{"formula": "CH3OH* → CH3O* + H* on acac-precovered Rh(111) (1.3 acac/nm²)", "case": "1.57 nm² cell, acac: acetylacetonate", "xc": "harmonic transition-state theory on rev-vdW-DF2", "remark": "this method missed its lab check on clean surfaces' barriers", "decadic logarithm of the forward rate coefficient in s⁻¹ at 200 °C": 5.5, "decadic logarithm of the forward rate coefficient in s⁻¹ at 300 °C": 6.9, "decadic logarithm of the forward rate coefficient in s⁻¹ at 400 °C": 7.8, "lg(k_rev/s⁻¹) at 300 °C, site-normalised, unit coverages": 5.8}
{"formula": "the reaction Ru(PhEt)(chd)* + O* → Ru(chd)* + cyclo[C(CH2CH3)(O)CHCHCHCHCH]* on Ru(0001) precovered with 5.0 O per nm²", "case": "1.59 nm² cell, PhEt: ethylbenzene, chd: 1,3-cyclohexadiene", "xc": "harmonic transition-state theory on r2SCAN+rVV10//rev-vdW-DF2", "remark": "the same calculation in rev-vdW-DF2 missed its lab check on clean surfaces' barriers; only an estimate, as no saddle converged; may be too fast, as any rise to the separated fragments isn't counted", "lg(kf/s⁻¹) at 200 °C, site-normalised, unit coverages": -12.5, "lg(kf/s⁻¹) at 300 °C, site-normalised, unit coverages": -7.9, "lg(kf/s⁻¹) at 400 °C, site-normalised, unit coverages": -4.6}
{"formula": "the reaction (CH3)2NNH2* → N(CH3)2* + NH2* on Mo(110) precovered with 10.7 F per nm²", "case": "1.12 nm² cell", "xc": "harmonic transition-state theory on optB88-vdW//rev-vdW-DF2", "remark": "the same calculation in rev-vdW-DF2 missed its lab check on clean surfaces' barriers; the layer rearranges into a higher form than its reference, and a lower one may exist; the layer has a lower arrangement that the search missed; may be too fast, as any rise to the separated fragments isn't counted", "decadic logarithm of the forward rate coefficient in s⁻¹ at 200 °C": 8.7, "decadic logarithm of the forward rate coefficient in s⁻¹ at 300 °C": 9.6, "decadic logarithm of the forward rate coefficient in s⁻¹ at 400 °C": 10.2}
{"formula": "decomposition of *(CH3)2NNH2 to *N(CH3)2 and *NH2 on NH-modified Ir(111) (NH coverage 7.8 nm⁻²)", "case": "lateral cell area: 1.03 nm²", "xc": "harmonic transition-state theory on RPBE//rev-vdW-DF2", "remark": "the layer has a lower arrangement that the search missed; may be too fast, as any rise to the separated fragments isn't counted", "decadic logarithm of the forward rate coefficient in s⁻¹ at 200 °C": -7.9, "decadic logarithm of the forward rate coefficient in s⁻¹ at 300 °C": -4.7, "decadic logarithm of the forward rate coefficient in s⁻¹ at 400 °C": -2.3}
{"formula": "the reaction Cu(iPr-amd)* → Cu(CH3CH(CH2)NC(CH3)NCH(CH3)CH3)* + H* on Al-terminated θ-CuAl2(001) precovered with 0.5 iPr-amd per nm²", "case": "1.83 nm² cell, iPr-amd: N,N'-diisopropylacetamidinate", "xc": "harmonic transition-state theory on RPBE//rev-vdW-DF2", "remark": "the surface itself rearranges; may be too fast, as any rise to the separated fragments isn't counted", "decadic logarithm of the forward rate coefficient in s⁻¹ at 200 °C": -8.5, "decadic logarithm of the forward rate coefficient in s⁻¹ at 300 °C": -4.9, "decadic logarithm of the forward rate coefficient in s⁻¹ at 400 °C": -2.4, "log10 of the reactive sticking coefficient at 300 °C, neglecting site blocking by the layer": -1.9}